We ran DFT-PBEsol on manganese-site titanium (Ti_{Mn}) in Mn2Pt9Sn (P4/mmm, #123) (1/4 substitution) and found that its average DOS within approximately ±0.4 eV of the Fermi level is 0.686 states/eV per atom, its spin polarisation near the Fermi level is 28.06 %, its M_tot per cell is 13.12 Bohr magnetons and its largest local magnetic moment (spin contribution) is 3.842 Bohr magnetons.
When Hf substituting for Ti in TiV5W2 (I4/mmm) (1 in 4) is calculated with DFT-HSE06, the average DOS within approximately ±0.4 eV of the Fermi level is 1.049 states/eV per atom.
We ran OFR2 on germanium-site cadmium (Cd_{Ge}) in beta-MoGe2 (with 5.56% cadmium) and found that its average DOS within approximately ±0.4 eV of the Fermi level is 0.332 states/eV per atom.
We ran HISS on Sc8Ge3BiTe4 (R-3m) and found that its average DOS within approximately ±0.4 eV of the Fermi level is 0.179 states/eV per atom.
We ran DFT (LDA) on a neutral vacant selenium site (Va_{Se}) in NbBSe (R-3m, #166) (calculated in a cell of 24 atoms) and found that its average DOS within approximately ±0.4 eV of the Fermi level is 0.263 states/eV per atom.
We ran BLYP on AuInBi (C2/m) and found that its average DOS within approximately ±0.4 eV of the Fermi level is 0.383 states/eV per atom.
We ran HSEsol on aluminum-site iridium (Ir_{Al}) (6-fold site) in delta-Pd2Al3 (1/18 substitution) and found that its average DOS within approximately ±0.4 eV of the Fermi level is 0.272 states/eV per atom.
We ran DFT-HSE06 on silver-site gold (Au_{Ag}) in Mg2La3Ag (P4/mmm, #123) (1/4 substitution) and found that its average DOS within approximately ±0.4 eV of the Fermi level is 0.818 states/eV per atom.
We ran r²SCAN+SOC on neutral yttrium on the rhodium site (Y_{Rh}) (9-fold site) in Y3Rh4In7 (P-1, #2) (calculated in a cell of 28 atoms) and found that its average DOS within approximately ±0.4 eV of the Fermi level is 0.494 states/eV per atom.
We ran rMGGAC on Ag substituting for Pt (site 1 of 3) in Ba2Pt4Ga3Sb (C222) (1 in 12) and found that its average DOS within approximately ±0.4 eV of the Fermi level is 0.379 states/eV per atom.
When VHf2Se6 (P-31m) is calculated with DFT-HSE06, the average DOS within approximately ±0.4 eV of the Fermi level is 0.270 states/eV per atom, the spin polarisation near the Fermi level is 42.42 % and the largest local magnetic moment (spin contribution) is 1.753 Bohr magnetons.
When Ta5GaSi2 (I4/mcm, #140) is calculated with DFT-r2SCAN, the average DOS within approximately ±0.4 eV of the Fermi level is 0.254 states/eV per atom.
We ran DFT-r2SCAN on a neutral N vacancy in Ca9In3N2 (P-3m1) (28-atom cell) and found that its average DOS within approximately ±0.4 eV of the Fermi level is 0.784 states/eV per atom.
When a neutral vacant boron site (Va_{B}) in Nb5B2As (Fmmm, #69) (calculated in a cell of 32 atoms) is calculated with DFT-r2SCAN, the average DOS within approximately ±0.4 eV of the Fermi level is 0.378 states/eV per atom.
When Bi substituting for Ge in Sc4Ru7Ge6 (Im-3m) (1 in 12) is calculated with DFT (LDA), the average DOS within approximately ±0.4 eV of the Fermi level is 0.774 states/eV per atom.
When a neutral vacant carbon site (Va_{C}) (site 2 of 2) in HfTi6SiC4 (P-6m2, #187) (calculated in a cell of 48 atoms) is calculated with DFT-PBEsol, the average DOS within approximately ±0.4 eV of the Fermi level is 0.497 states/eV per atom.
When a neutral vacant nickel site (Va_{Ni}) (12-fold site) in MgNi3 (P-4m2, #115) (calculated in a cell of 24 atoms) is calculated with r²SCAN+rVV10, the average DOS within approximately ±0.4 eV of the Fermi level is 1.132 states/eV per atom.
When Ti7Al6 (R-3m, #166) is calculated with BEEF-vdW, the average DOS within approximately ±0.4 eV of the Fermi level is 0.872 states/eV per atom.
When SrCa2Zn5Ga4 (C2) is calculated with DFT-HSE06, the average DOS within approximately ±0.4 eV of the Fermi level is 0.305 states/eV per atom and the energy of mixing ΔE_mix (reference states: SrCa2Zn9 and SrCa2Ga9, both in space group R-3m) is -44.25 meV atom⁻¹.
We ran HSE03 on indium-site lead (Pb_{In}) (site 3 of 3) in Ba2Mg3In4Al (P-4m2, #115) (1/16 substitution) and found that its average DOS within approximately ±0.4 eV of the Fermi level is 0.380 states/eV per atom.
We ran DFT-r2SCAN on germanium-site antimony (Sb_{Ge}) in Fe13Ge3 (Pm-3m, #221) (1/6 substitution) and found that its average DOS within approximately ±0.4 eV of the Fermi level is 0.645 states/eV per atom, its spin polarisation near the Fermi level is -43.97 %, its M_tot per cell is 66.72 Bohr magnetons and its largest local magnetic moment (spin contribution) is 2.894 Bohr magnetons.
We ran DFT-r2SCAN on Ag2Sn2SiGe3Te8 (C2/m, #12) and found that its average DOS within approximately ±0.4 eV of the Fermi level is 0.374 states/eV per atom and its energy of mixing ΔE_mix (reference states: AgSnGe2Te4 and AgSnSi2Te4, both in space group P2/m) is 1.032 meV atom⁻¹.
We ran DFT-r2SCAN on CoAg4Cu3 (P3m1) and found that its average DOS within approximately ±0.4 eV of the Fermi level is 0.377 states/eV per atom, its spin polarisation near the Fermi level is -28.79 % and its largest local magnetic moment (spin contribution) is 2.023 Bohr magnetons.
We ran DFT-PBEsol on gallium-site zinc (Zn_{Ga}) (next to 6 Ga, 1 Ni and 6 Pd) in Pd3NiGa4 (R3, #146) (with 6.25% zinc) and found that its average DOS within approximately ±0.4 eV of the Fermi level is 0.353 states/eV per atom.
When A15 Ta3Sn is calculated with optB88-vdW, the average DOS within approximately ±0.4 eV of the Fermi level is 1.039 states/eV per atom.
When Ta2Sn4Pt2PSe15 (P3m1, #156) (widely separated impurity pair) is calculated with rVV10, the average DOS within approximately ±0.4 eV of the Fermi level is 0.372 states/eV per atom.
When a neutral Al vacancy (site 4 of 5) in Sr2Al7Si (P-4m2) (40-atom cell) is calculated with DFT-r2SCAN, the average DOS within approximately ±0.4 eV of the Fermi level is 0.285 states/eV per atom.
We ran TM on neutral yttrium on the gold site (Y_{Au}) in Y2AuZn5 (P21/m, #11) (calculated in a cell of 32 atoms) and found that its average DOS within approximately ±0.4 eV of the Fermi level is 0.568 states/eV per atom.
When Y2ZnAl (P4/mmm) is calculated with DFT-PBEsol, the average DOS within approximately ±0.4 eV of the Fermi level is 0.658 states/eV per atom.
When calcium-site hafnium (Hf_{Ca}) in CaLaIr (Pnma, #62) (1/8 substitution) is calculated with vdW-DF-C09, the average DOS within approximately ±0.4 eV of the Fermi level is 0.678 states/eV per atom.
When a neutral vacant lanthanum site (Va_{La}) in MgLaPtGe2 (I-4m2, #119) (calculated in a cell of 25 atoms) is calculated with AM05, the average DOS within approximately ±0.4 eV of the Fermi level is 0.323 states/eV per atom.
We ran DFT-PBEsol on platinum-site niobium (Nb_{Pt}) in moncheite (PtTe2) (with 16.7% niobium) (remark: doubtful: it relaxed to a cell whose proportions differ from the given one's by over 8%) and found that its average DOS within approximately ±0.4 eV of the Fermi level is 0.407 states/eV per atom.